Calculated properties

β-Si3N4(0001) functionalized with NH2 at 6.0/nm² and NH at 6.0/nm², band of the wag of NH2 bonded to Hf and Si (the lower in wavenumber of 2 such; one mode per cell) at the reacting site after the step N-HfCl3* + NH3 → N-HfCl2(NH2)* + HCl (earlier: HfCl4 binds at N-H and loses Cl as HCl), 1.5 nm² cell; PBEsol (remark: not checked against measurements; the product may have lower forms); infrared intensity (per cell, field normal to the surface): 83 km/mol
InAl7N8 in Cm, Ta on In's site, an ordered alloy; r2SCAN with HSE06 band edges; highest stable charge: 2 e; lowest stable charge: 0.00 e
gas-phase reaction SiF4(NH3) → SiF4 + NH3; a collision-limit estimate on ωB97M-V//PBE0-D3(BJ) (remark: not checked against measurements; at the collision or kT/h limit); log10 of an upper bound on the high-pressure rate constant in s⁻¹ (200 °C): 13.0
amorphous InGaZnO_x (In/Ga/Zn molar ratio 2/2/1), In atom (bonded to 6 O; to 5 O without the defect; 3.57 Å from the defect) at interstitial H (charge -1; as H on metal; nearest metals In at 1.8 Å, In at 2.1 Å, Ga at 3.3 Å, Zn at 3.4 Å and In at 3.6 Å); r2SCAN (remark: not checked against measurements; a learned potential made the glass; usually not the lowest form at this charge; without the cell's charged background, about 0.2 eV higher per unit of positive charge; with the core hole its sign may differ); initial-state In 1s binding-energy shift (relative to its element's mean in the defect-free film): -0.10 eV; initial-state In 1s binding-energy shift (relative to the same atom without the defect): -0.23 eV